{"compound": "AgAuZn2", "space_group": "Fm-3m", "method": "RPBE", "remark": "not checked against measurements", "electron-phonon coupling constant λ": 0.538, "transport electron-phonon coupling constant λ_tr": 0.580, "logarithmically averaged phonon energy ħω_log [meV]": 6.50}
{"compound": "cubic Laves phase Al2Y", "method": "r2SCAN", "remark": "not checked against measurements", "electron-phonon coupling constant λ": 0.351, "transport electron-phonon coupling constant λ_tr": 0.360, "logarithmically averaged phonon energy ħω_log [meV]": 22.4}
{"compound": "YNi2Ge2", "space_group": "#139", "method": "r2SCAN + SOC", "remark": "not checked against measurements", "electron-phonon coupling constant λ": 0.448, "transport e-ph coupling strength in the a direction, λ_tr,a": 0.537, "transport electron-phonon coupling strength λ_tr for current along c": 0.418, "logarithmically averaged phonon energy ħω_log [meV]": 12.8}
{"compound": "rock salt SnP", "space_group": "#225", "method": "PBEsol", "remark": "not checked against measurements", "electron-phonon coupling constant λ": 0.453, "transport electron-phonon coupling constant λ_tr": 0.503, "logarithmically averaged phonon energy ħω_log [meV]": 20.6}
{"compound": "YCo2Si2", "space_group": "#139", "method": "RPBE", "remark": "not checked against measurements", "electron-phonon coupling constant λ": 0.186, "transport e-ph coupling strength in the a direction, λ_tr,a": 0.199, "transport electron-phonon coupling strength λ_tr for current along c": 0.209, "logarithmically averaged phonon energy ħω_log [meV]": 24.6}
{"compound": "Pt2Al3", "space_group": "#164", "method": "RPBE", "remark": "not checked against measurements", "electron-phonon coupling constant λ": 0.183, "transport e-ph coupling strength in the a direction, λ_tr,a": 0.182, "transport electron-phonon coupling strength λ_tr for current along c": 0.171, "logarithmically averaged phonon energy ħω_log [meV]": 18.8}
{"compound": "L10 NiZn", "method": "RPBE", "remark": "not checked against measurements", "electron-phonon coupling constant λ": 0.130, "transport e-ph coupling strength in the a direction, λ_tr,a": 0.143, "transport electron-phonon coupling strength λ_tr for current along c": 0.148, "logarithmically averaged phonon energy ħω_log [meV]": 15.3}
{"compound": "CaPt5", "space_group": "#191", "method": "r2SCAN + SOC", "remark": "not checked against measurements", "electron-phonon coupling constant λ": 0.376, "transport e-ph coupling strength in the a direction, λ_tr,a": 0.423, "transport electron-phonon coupling strength λ_tr for current along c": 0.382, "logarithmically averaged phonon energy ħω_log [meV]": 8.64}
{"compound": "MgCu2", "space_group": "#227", "method": "r2SCAN", "remark": "not checked against measurements", "electron-phonon coupling constant λ": 0.253, "transport electron-phonon coupling constant λ_tr": 0.243, "logarithmically averaged phonon energy ħω_log [meV]": 16.7}
{"compound": "hcp Mg", "space_group": "#194", "measured": "electron–phonon coupling constant = 0.35 (recommended thermodynamic lambda)", "method": "r2SCAN", "remark": "not checked against measurements", "electron-phonon coupling constant λ": 0.230, "transport e-ph coupling strength in the a direction, λ_tr,a": 0.201, "transport electron-phonon coupling strength λ_tr for current along c": 0.199, "logarithmically averaged phonon energy ħω_log [meV]": 20.8}
{"compound": "Ta2Be", "space_group": "#140", "method": "PBEsol", "remark": "not checked against measurements", "electron-phonon coupling constant λ": 0.604, "transport e-ph coupling strength in the a direction, λ_tr,a": 0.606, "transport electron-phonon coupling strength λ_tr for current along c": 0.625, "logarithmically averaged phonon energy ħω_log [meV]": 14.6}
{"compound": "Ti5Si3", "space_group": "#193", "method": "PBEsol", "remark": "not checked against measurements", "electron-phonon coupling constant λ": 0.237, "transport e-ph coupling strength in the a direction, λ_tr,a": 0.258, "transport electron-phonon coupling strength λ_tr for current along c": 0.249, "logarithmically averaged phonon energy ħω_log [meV]": 24.1}
{"compound": "LiRhIn2", "space_group": "#225", "method": "RPBE", "remark": "not checked against measurements", "electron-phonon coupling constant λ": 0.394, "transport electron-phonon coupling constant λ_tr": 0.407, "logarithmically averaged phonon energy ħω_log [meV]": 10.4}
{"compound": "L12 PdCu3", "method": "r2SCAN", "remark": "not checked against measurements", "electron-phonon coupling constant λ": 0.130, "transport electron-phonon coupling constant λ_tr": 0.129, "logarithmically averaged phonon energy ħω_log [meV]": 16.0}
{"compound": "HfNi2Si2", "space_group": "#139", "method": "RPBE", "remark": "not checked against measurements", "electron-phonon coupling constant λ": 0.297, "transport e-ph coupling strength in the a direction, λ_tr,a": 0.319, "transport electron-phonon coupling strength λ_tr for current along c": 0.334, "logarithmically averaged phonon energy ħω_log [meV]": 17.8}
{"compound": "Li2RhAl", "space_group": "#216", "method": "r2SCAN", "remark": "not checked against measurements", "electron-phonon coupling constant λ": 0.295, "transport electron-phonon coupling constant λ_tr": 0.312, "logarithmically averaged phonon energy ħω_log [meV]": 19.8}